Computed values

YCu$_{2}$ in Imma by r2SCAN -> clean-limit London penetration depth (r2SCAN, with any spin-orbit correction) 56 nm, ξ$_{clean}$ (r²SCAN, incl. spin-orbit coupling correction, if any) 559 nm, electron–phonon coupling constant times mean square phonon energy (r2SCAN, including any spin–orbit correction) 88 meV², logarithmic average phonon frequency ω$_{log}$ 10.4 meV
Zr5Si3N in P63/mcm by r2SCAN -> clean-limit London penetration depth (r2SCAN, with any spin-orbit correction) 89 nm, ξ$_{clean}$ (r²SCAN, incl. spin-orbit coupling correction, if any) 684 nm, electron–phonon coupling constant times mean square phonon energy (r2SCAN, including any spin–orbit correction) 207 meV², logarithmic average phonon frequency ω$_{log}$ in r2SCAN, including any spin-orbit correction 13.8 meV, thermodynamic critical field μ₀H_c(T = 0 K) 4 mT
Sc$_{3}$PS$_{2}$ in Immm by r2SCAN -> clean-limit London penetration depth (r2SCAN, with any spin-orbit correction) 45 nm, ξ$_{clean}$ (r²SCAN, incl. spin-orbit coupling correction, if any) 3557 nm, electron–phonon coupling constant times mean square phonon energy (r2SCAN, including any spin–orbit correction) 261 meV², logarithmic average phonon frequency ω$_{log}$ 24.0 meV
Ti5C4N in R-3m by r2SCAN -> clean-limit London penetration depth (r2SCAN, with any spin-orbit correction) 55 nm, ξ$_{clean}$ (r²SCAN, incl. spin-orbit coupling correction, if any) 896 nm, electron–phonon coupling constant times mean square phonon energy (r2SCAN, including any spin–orbit correction) 1168 meV², logarithmic average phonon frequency ω$_{log}$ in r2SCAN, including any spin-orbit correction 46.0 meV